DFT results

compound & space group & case & theory & remark & result \\
\hline
one adsorbed Ir atom at a B-type step (triangular microfacet) of Ir(111) with an alternating Ir–W step edge & - & - & RPBE & the same calculation in r2SCAN+rVV10 missed its lab check on metal adatoms; the added element's arrangement is assumed & adatom binding energy at the foot of the step, relative to the free atom (negative if bound) -6.048 eV \\
reaction GaF$_{2}$(OH)(g) + e⁻ → GaF$_{2}$(g) + OH⁺(g) + 2e⁻ & - & - & PBE0-D3(BJ)//ωB97X-D3(BJ) & not checked against measurements & 0 K thermochemical threshold energy 17.02 eV \\
beta-Si$_{3}$N$_{4}$ & - & substitutional In impurity at the Si site (InSi), defects of charge -1 at 1×10²⁰ cm⁻³, no scattering by free electrons or holes, mean over crystal directions & PBEsol (partly with r2SCAN force constants) + T-matrix and Boltzmann transport & the same calculation in r2SCAN missed its lab check on dopants that give free carriers; the defect's scattering is probably a little low; may not be converged in the phonon mesh; this method makes the pure crystal's conductivity far too high & phonon thermal conductivity at 300 K with defect-induced force-constant changes but no mass difference 82.1 W m⁻¹ K⁻¹ \\
bare Mo(110) slab & - & surface Mo atom (bonded to 10 Mo, and to 2 C and Ru of the adsorbate; 0.1 Å below the adsorbate-free surface's top heavy atom) beside intact adsorbed tricarbonyl(1,3-cyclohexadiene)ruthenium, coverage = 0.89/nm2 & r2SCAN on r2SCAN+rVV10 geometries & - & Bader charge on Mo in the ground state 0.33 e; QTAIM charge of Mo in the presence of the core hole, including the hole's charge -0.14 e \\
W(110) (clean surface) & - & reaction Mo(NMe2)4 → Mo(NMe2)3* + NMe2* (Mo(NMe2)4 = tetrakis(dimethylamido)molybdenum) at a full inhibitor layer of acetic acid (bound by AcOH → C2H3O2* + ½ H2; 7.4 per nm²), less one molecule per cell,, at a gas pressure of 10 Pa, in a 1.48 nm² simulation cell & transition-state theory on rev-vdW-DF2//r2SCAN+rVV10 & not checked against measurements; from a constrained structure, not a true saddle; the inhibitors move aside, over an unknown barrier; with estimated vibrations & log10[k(250 °C)/s⁻¹] for the adsorbed precursor state reacting -33.3 \\
zinc-blende InP & F-43m & vacancy of In next to a vacancy of P, charge +1, spin 1/2, about Cs symmetry, nucleus: In with 4 P at 2.56 Å, 4.8 Å from the atom with the most spin & HSE06 & - & spin-up minus spin-down electron count in the atom's Voronoi cell -0.001 electrons; site-projected net spin of s character (PAW sphere) -0.001 electrons; p contribution to the site's PAW-sphere spin magnetisation -0.002 electrons; N$_{d}$↑ − N$_{d}$↓ in the atom's PAW sphere 0.001 electrons \\
CH$_{3}$CH(CH$_{2}$)OH(a) → CH$_{3}$CH(CH)OH(a) + H(a) on the Rh(111) facet & - & - & rev-vdW-DF2 & - & d(C–H) at the transition state for the bond being cleaved 1.57 angstrom; modulus of the imaginary harmonic frequency of the transition structure on a rigid slab 759 cm⁻¹; net charge on the adsorbate at the saddle point (Bader partitioning) -0.14 e; zero-point energy contribution to the forward activation barrier -0.14 eV \\
gas-phase reaction Al(NMe2)2(OH) → Al(NMe2)(OH) + NMe2 & - & - & a collision-limit estimate on PBE0-D3(BJ) & not checked against measurements & log10 of the upper limit to the high-pressure-limit rate constant (s⁻¹) at 200 °C -19.6; log10 of the upper limit to the high-pressure-limit rate constant (s⁻¹) at 300 °C -12.7; log10 of the upper limit to the high-pressure-limit rate constant (s⁻¹) at 400 °C -8.0 \\